First-principles data

Al (Fm-3m), randomly placed Ag atoms on Al sites, 2.9 per 100 lattice sites
functional: DFT (PBEsol)
typical Ag–Ag nearest-neighbor distance: 4.42 Å
typical interatomic distance from silver to the closest aluminum atom: 2.83 Å
typical Al–Al nearest-neighbor distance: 2.83 Å